Calculated properties

We ran r2SCAN on TaW2MoAs4 (Pmm2) and found that its DOS within ~0.2 eV of EF is 0.503 states/eV per atom.
We ran r2SCAN on K2SnMg2Te4 (C2/m) (lattice fixed to that of Tl2SnMg2Te4) (remark: without LO-TO splitting) and found that its highest phonon wavenumber at q = 0 (without LO–TO splitting) is 301 cm⁻¹.
When Ta2WTi (F-43m) is calculated with EAM (force field) (remark: without LO-TO splitting), the highest phonon wavenumber at q = 0 (without LO–TO splitting) is 242 cm⁻¹.
We ran TASK on Zn6Se5Te (P3m1) and found that its computed minimum direct band gap is 1.899 eV.